formula  space group  method  rigidity modulus [GPa]  Young's modulus of elasticity [GPa]
ThSb₂ (thorium diantimonide)  P4/nmm, tetragonal  r2SCAN  33.5  88
cubic LaAlO3  Pm-3m  r2SCAN  144  352